DFT results

## amorphous In-Ga-Zn oxide (In:Ga:Zn = 3:1:1), O atom (bonded to 3 In and 1 Zn; 3.44 Å from the defect) at interstitial H (charge +1; as a hydroxyl; nearest metals In at 2.5 Å, Ga at 2.6 Å, In at 2.7 Å, In at 2.7 Å and In at 2.7 Å)
DFT-r2SCAN results
remark: not checked against measurements; a learned potential made the glass; without the cell's charged background, about 0.2 eV higher per unit of positive charge; with the core hole its sign may differ
initial-state oxygen 1s core-electron binding energy minus its mean value in the film without defects: 0.92 eV
initial-state contribution to the O 1s binding energy shift, referenced to the same atom with no defect present: 0.34 eV

## F adsorbed on clean W(100), coverage 5.0 nm⁻², reaction F(g) → F(surface), surface unit cell of 0.80 nm²
r2SCAN+rVV10 results
remark: this method missed its lab check; r2SCAN+rVV10's magnetism here may be an artefact
ΔE<sub>r</sub> averaged over coverage from 0 to this value: -5.65 eV

## amorphous InGaZnO_x (In/Ga/Zn molar ratio 1/2/1), Ga atom (bonded to 4 O; 2.64 Å from the defect) at interstitial H (charge -1; as a hydroxyl; nearest metals Zn at 2.3 Å, Zn at 2.4 Å, Ga at 2.6 Å, Zn at 2.8 Å and Ga at 3.1 Å)
HSE06 on r2SCAN geometries results
remark: such values missed their lab check; a learned potential made the glass; metals trap two of the electrons, and in HSE06 such forms are almost never as stable as charge +1
gallium-71 quadrupolar coupling C_Q: -18.0 MHz

## BN [F-43m], O on N's site next to a vacancy of B, charge 0, spin 1, about C3v symmetry, nucleus: B with 4 N at 1.52 to 1.58 Å, 1.52 Å from the atom with the most spin, mean of 6 alike
r2SCAN on HSE06 geometries results
e²qQ/h for ¹¹B: -0.48 MHz
integrated spin magnetization in the atom's Voronoi volume: -0.004 electrons